Simulation summary

PET-MAD-S 1.6 (machine-learned potential) gives Ga2Al2PSb3 (space group Pmm2, #25) a volume of 27 Å³/atom.
r2SCAN predicts that Co2SbAsS2 (space group P21, #4) (remark: without LO-TO splitting) has a highest zone-center phonon of 394 cm-1.
PET-OMAD-S (machine-learned potential) gives GeO2 (space group Fddd, #70) an elastic Debye temperature of 607.2 K. In experiments on GeO2 (amorphous), the Debye temperature is 309 K (low-temperature limit).
r2SCAN gives Al4As2PSb (space group I-4, #82) (on the lattice of Ga4As2PSb) a lowest optical phonon at the zone centre (negative if imaginary) of 100.1 cm⁻¹.
rev-vdW-DF2 gives Ru (space group R-3m, #166) a density of states within about 0.2 eV of the Fermi level of 0.892 states/eV per atom and a mean Fermi velocity of 5.403 10⁵ m/s.
HSE06 predicts that Heusler Co2MnSb (space group Fm-3m) has a volume of 13 Å³/atom.
r2SCAN predicts that Cu2GaAlO4 (space group P-3m1, #164) (at 12 GPa) has a change in volume of -5.956 %.
WC gives Li5Se (space group P-62m, #189) a density of states within about 0.2 eV of the Fermi level of 0.396 states/eV per atom.